Computed values

Crystal, Case, Theory, Remark, Mean Born effective charge of Sr along a [e], Mean Born effective charge of Sr along b [e], Mean Born effective charge of Sr along c [e], Mean Born effective charge of Bi along a [e], Mean Born effective charge of Bi along b [e], Mean Born effective charge of Bi along c [e]
perovskite (SrTiO3)_8 containing 1 Sr-site Bi and 1 Ti-site Sc, "one quasi-random cell, stress-free, space group R3, pseudocubic axes a ≤ b ≤ c", PBEsol on r2SCAN+rVV10 geometries, not checked against measurements, 2.58, 2.58, 2.58, 4.52, 4.52, 4.52